1. In3GaN4 [Cm]: r2SCAN with independent particles and HSE06's gap, where absorption reaches 1 per μm photon energy at α = 1 × 10⁴ cm⁻¹ 1.11 eV
2. scheelite-type scandium orthovanadate: r2SCAN mass per unit volume 4.25 g cm⁻³, energy relative to competing phases 24 meV per atom, cohesive energy (E_coh) 6.46 eV/atom [experiment: ScVO4 (I41/amd): density = 3600 kg/m³]
3. ScInTe3 [Cmc21]: ensemble Monte Carlo (on r2SCAN's valleys corrected by HSE06) (remark: with couplings borrowed from higher states, still rising where the simulation ends) peak electron drift velocity 0.769 10⁷ cm/s
4. Pr4Co2Sn5 [C2/m]: r2SCAN V/N 25.7 Å^3/atom
5. Mn4Sb2O9 [P-3c1]: r2SCAN with the gap of HSE06, with independent particles film extinction coefficient at 248 nm 0.13, film refractive index at 248 nm 2.22
6. FeBrCl [P63mc]: HSE06 (remark: without spin-orbit coupling) HSE06 Fermi surface complexity factor for electrons 1.2, minimum eigenvalue of the electron effective mass tensor at the HSE06 level 6.31 m_e, maximum eigenvalue of the electron effective mass tensor at the HSE06 level 32.37 m_e, smallest HSE06 direct gap between the first and second conduction bands near the band edge 0.00 eV, assured electron complexity factor (HSE06) 1.2, assured electron density-of-states effective mass (HSE06) 6.60 m_e
7. ZrBe2 [P6/mmm]: r2SCAN K0 123 GPa
8. BaAuSi [P-6m2], (11-22) surface: r2SCAN γ_surf 0.69 J m⁻²